Crystal	Case	Theory	Remark	Result
CH$_2$C(C)CH$_2$O(a) → CH$_2$C(C)CHO(a) + H(a) on the Ru(10$\bar{1}$5) facet	-	optB88-vdW//rev-vdW-DF2	not checked against measurements	reaction energy (each species adsorbed separately) -0.23 eV
Si(100)-(2×1) passivated with one H per dimer atom (two per dimer)	etch step (*Si)2SiF2 + F(g) → (*Si)SiF3 + *Si• (F• breaking the Si-Si back bond; once the site has reacted with 1 HF), surface unit cell of 1.18 nm²	r2SCAN+rVV10	not checked against measurements; the path was followed in a higher electronic state	reaction energy (from the separated reactants to the product) -4.03 eV
Mo(110) (clean surface)	reaction Mo(cht)(CO)3 → Mo(cht)(CO)2* + CO* (Mo(cht)(CO)3 = tricarbonyl(cycloheptatriene)molybdenum) at a full inhibitor layer of pyridine (bound by pyridine → C5H4N* + ½ H2; 4.6 per nm²), less one molecule per cell,, 1.54 nm² surface unit cell	rev-vdW-DF2//r2SCAN+rVV10	not checked against measurements; a spectator ligand has slipped on or left its metal; the inhibitors move aside, over an unknown barrier	reaction energy (from the separated reactants to the adsorbed products) -1.45 eV
bare Cu(111)	reaction RuO4 → RuO3* + O* at a full inhibitor layer of pivalic acid (bound by tBuCOOH → C5H9O2* + ½ H2; 3.4 per nm²), 1.48 nm² cell	optB88-vdW//r2SCAN+rVV10	not checked against measurements; the inhibitors move aside, over an unknown barrier	reaction energy (from the separated reactants to the adsorbed products) -1.93 eV
amorphous SiO$_2$ surface with an OH density of 4.1 nm⁻²	reaction O-H* + HfCp(NMe2)3 → O-Hf(C5H5)(NMe2)2* + HNMe2 (HfCp(NMe2)3 = (cyclopentadienyl)tris(dimethylamido)hafnium) at a full inhibitor layer of (dimethylamino)trimethylsilane (bound by SiMe3(NMe2) + H* → SiC3H9* + C2H7N; 2.8 per nm²), 1.45 nm² surface unit cell	rev-vdW-DF2//r2SCAN+rVV10	not checked against measurements; a spectator ligand has slipped on or left its metal; one patch of a glass that a learned potential made; the slab has a lower form	reaction energy (from the separated reactants to the adsorbed products) 1.47 eV
reaction Rh(EtCp)(CO)2* → Rh(cyclo[C(CHCH3)CHCHCHCH])(CO)2* + H* on Rh(111)	-	rev-vdW-DF2	this method puts whole depositions too far uphill; a ligand is bound by another atom than usual	reaction energy (each species adsorbed separately) -0.81 eV
reaction Zn(N(CH3)2)(C2H5)* → Zn(C2H5)* + N(CH3)2* on W(110)	-	RPBE//rev-vdW-DF2	this method puts whole depositions too far uphill	reaction energy (each species adsorbed separately) -0.55 eV
elementary step SiHF$_3$* + * → SiHF$_2$* + F* on tetragonal WSi$_2$(112) with Si termination	-	RPBE//rev-vdW-DF2	not checked against measurements	reaction energy (each species adsorbed separately) -0.87 eV
the reaction CH4* → CH3* + H* on Al/Rh-terminated RhAl(110)	-	optB88-vdW//rev-vdW-DF2	not checked against measurements	reaction energy (each species adsorbed separately) 0.31 eV
porous OSG (SiCOH) with CH3/Si = 2/3 (Si$_{27}$C$_{18}$O$_{45}$H$_{54}$ cell)	reaction Si-O + HF → Si-F + H-O of one molecule with one Si-O bond, for a single site chosen for its low-energy product, bond length 1.63 Å, the Si under attack bound to 3 O and 1 C and the departing O to 2 Si at 138° to that bond	PBE0-D3(BJ) on r2SCAN+rVV10 geometries	the same calculation in r2SCAN+rVV10 missed its lab check on reaction energies; the glass is a bond-switching model	reaction energy (from the free gas and the empty glass, negative if favourable) -0.64 eV
*AlCl$_2$ → *AlCl + *Cl on the Al/Co-terminated CoAl(110) facet	-	rev-vdW-DF2	this method puts whole depositions too far uphill	reaction energy (each species adsorbed separately) -0.33 eV
the reaction CH2NH* → CHNH* + H* on N/Ti-terminated TiN(100)	-	r2SCAN+rVV10//rev-vdW-DF2	not checked against measurements	reaction energy (each species adsorbed separately) 0.48 eV
reaction C$_2$H$_5$* → C$_2$H$_4$* + H* on Ru/Si-terminated CsCl-type RuSi(110)	-	RPBE//rev-vdW-DF2	not checked against measurements	reaction energy (each species adsorbed separately) 0.23 eV